Simulation summary

Within ωB97M-V//r²SCAN+rVV10, Si2Cl6 on an initially clean (10-10) surface of GaN (associative (non-dissociative) adsorption at 1.01 nm⁻²) (remark: not checked against measurements; partly dissociated, with a bond stretched by over 18%; at best metastable, as a reacted form is lower in r2SCAN+rVV10) is found to have an adsorption energy (negative if bound) of -2.71 eV.
Within HSE06-D3(BJ)//r²SCAN+rVV10, the etch step (*GeF)(*Si)2SiF + F(g) → (*GeF)(*Si)SiF2 + *Si• (F• breaking the Si-Si back bond) on Si0.5Ge0.5(100) (2×1) reconstruction with one F on each atom of the dimers (r(Si–F) 1.59 Å, r(Si–Si) 2.35 and 2.36 Å, r(Si–Ge) 2.47 Å in the initial state, 1.22 nm² cell) (remark: not checked against measurements; its electronic state is in doubt; one random arrangement of the alloy) is found to have a reaction energy (from the separated reactants to the product) of -3.38 eV and a reaction energy (from the separated reactants to the product, at the best site found) of -3.53 eV.
transition state 1 in the aqueous-phase Zn–Se scission of the ZnSe model cluster Zn(OH)(H2O)2-SeH by HF (3 further explicit waters, etchant at 1 mol/L, a path on which the metal first binds the new group; at this point: Zn-F forms) was studied in B3LYP-D4/C-PCM, where its Zn-Se distance (bond to the leaving group) equals 2.472 Å, its magnitude of the imaginary frequency equals 94 cm-1, its Zn-F distance (forming bond) equals 2.363 Å and its angle between the forming bond and the bond to the leaving group equals 170 degrees.
Within rev-vdW-DF2, the decomposition of AlCl3* to AlCl2* + Cl* over aluminum-terminated Al3Ta(110) with preadsorbed iodine (5.7 atoms/nm²) (supercell area of 1.4 nm²) is found to have a Al-Cl distance in the transition state (breaking bond) of 2.95 Å, a magnitude of the transition state's imaginary frequency (rigid slab) of 56 cm-1, a net Bader charge on the adsorbate in the transition state of -0.19 e and a zero-point correction to the forward barrier of -0.01 eV.
Within r2SCAN, an In atom (with a share of the trapped electrons; neighbours O at 2.16, 2.16, 2.29 and 2.34 Å; nearest metal In at 3.08 Å; 2.77 Å from the defect) at interstitial H (charge -1; as a hydroxyl; nearest metals Zn at 2.3 Å, In at 2.5 Å, In at 2.7 Å, In at 2.8 Å and In at 2.9 Å) in non-crystalline In-Zn oxide of metal composition In:Zn = 2:1 (remark: a learned potential made the glass; it may ionize in a larger cell; metals trap two of the electrons, and in HSE06 such forms are almost never as stable as charge +1) is found to have a gain of s electrons in the atom's sphere (relative to the same atom without the defect) of 0.09.
Within PBEsol, the Sb vacancy in gallium antimonide (GaSb) (charge state +1) (remark: from a small supercell, whose images affect the defect strongly; a lower structure may have been missed; this charge state may not be the stable one) is found to have a distance from the vacant site to Ga (the nearest Ga) of 2.07 Å, a distance from the vacant site to Ga (the 2nd nearest Ga) of 2.08 Å and a distance from the vacant site to Ga (the 3rd to 4th nearest Ga) of 3.15 Å.
polar orthorhombic (Pca21) HfO2 with Tb on 6.25% of the cation sites and compensating vacancies on 1.56% of the O sites (stress-free, one quasi-random Hf30Tb2O63 cell, single domain, axis 1 the long one and 3 along the polarization as counted from fluorite) was studied in r2SCAN (remark: not checked against measurements), where its piezoelectric constant e33 equals -1.26 C/m², its piezoelectric constant e31 equals -1.66 C/m², its piezoelectric constant e32 equals -1.43 C/m², its piezoelectric constant e15 equals -0.27 C/m² and its piezoelectric constant e24 equals 0.59 C/m².
Within r²SCAN+rVV10, a RuAl(110)/Pca2_1-Hf0.5Zr0.5O2(001)/RuAl(110) heterostructure under short-circuit boundary conditions (8 cation planes thick, ordered alloy, CsCl-type RuAl strained to fit the film, abrupt single-domain model, polarization counted from cubic fluorite, with 1/2 H added for each outermost cation at its top interface, polarized toward the top interface, planes counted from the interface that the polarization points away from) (remark: not checked against measurements) is found to have a mean cation Bader charge in cation plane 1 of 2.50 e, a mean cation Bader charge in cation plane 2 of 2.67 e, a mean cation Bader charge in cation plane 3 of 2.67 e, a mean cation Bader charge in cation plane 4 of 2.67 e, a mean cation Bader charge in cation plane 5 of 2.67 e and a mean cation Bader charge in cation plane 6 of 2.67 e.